Within DFT-r2SCAN, CeZn3As3 (Ama2) is found to have a net moment of 0.0 μB/atom.